Simulation summary

At the PW6B95-D3(BJ)//ωB97X-D3(BJ) level, gaseous Mo(CH3CH(CH3)O)(N(CH3)2)3 shows a relative energy of the triplet state (singlet taken as zero) of 36.0 kJ/mol.